Calculated properties

| Compound | Space group | System | Functional | Remark | Result |
|---|---|---|---|---|---|
| WMoS4 | - | sheet, -0.5% biaxial strain in its plane | GGA-PBE | - | conduction-band effective mass 0.42 m_0 |
| Ba3GeSe4 | Pm-3m | on the lattice of Ba3GeS4 | HSE06@PBE | doubtful: the k-mesh, or the interpolation on it, may be too coarse | calculated bandgap 1.55 eV |
| RuMo | #187 | at the lattice parameters of RuIr | GGA-PBEsol | - | ρ0λ within the basal plane 5.055 10⁻¹⁶ Ω m²; ρλ along the c-axis 6.542 10⁻¹⁶ Ω m² |
| GaAsS2Se2 | #6 | - | DFT-LDA | - | density of states within about 0.2 eV of the Fermi energy 0.512 states/eV per atom |